Calculated properties

When a P4<sub>2</sub>/mnm MgF<sub>2</sub> (101)/Fm-3m Ir (111) stack is calculated with r²SCAN+rVV10 (remark: an idealized interface; this method failed its lab check), the relaxed-ion inverse interface capacitance is -2.4 m²/F and the ΔEOT in the static (relaxed-ion) limit is -0.8 Å.